Crystal; Case; Theory; Remark; Result
Si–Si bond breaking by F⁻ attack on SiH(OH)₂-SiH₃ in water (cluster model for Si); 3 further explicit waters, etchant at 1 mol/L, associative path; DLPNO-CCSD(T)/CBS//B3LYP-D4 plus ωB97M-V/SMD solvation; this method missed its lab check; "reactant-complex free energy at 25 °C, referenced to the free reactants 18.7 kJ/mol; first transition-state free energy referenced to the reactants at infinite separation (silicon–fluorine bond formation, 25 °C) 42.0 kJ/mol; free energy of the adduct intermediate relative to the isolated reactants at 25 °C 32.4 kJ/mol; ΔG(TS2) vs. separated reactants (Si-Si breaks, H transfer, 25 °C) 44.9 kJ/mol; ΔG of the product complex vs. separated reactants (25 °C) -87.1 kJ/mol"
aqueous cleavage of the Si-O bond of Si(C3H7)(OH)2-OSiH3 (a cluster model of a low-k film or a silane's monolayer) by OH⁻; 3 further explicit waters, etchant at 1 mol/L, associative path; ωB97M-V/SMD//B3LYP-D4; this method missed its lab check; "reactant-complex free energy at 25 °C, referenced to the free reactants -10.9 kJ/mol; first transition-state free energy referenced to the reactants at infinite separation (silicon–oxygen bond formation, 25 °C) 49.2 kJ/mol; free energy of the adduct intermediate relative to the isolated reactants at 25 °C 31.2 kJ/mol; ΔG_TS2 relative to the free reactants (Si-O breaking, T = 25 °C) 37.8 kJ/mol; ΔG of the product complex vs. separated reactants (25 °C) -8.0 kJ/mol"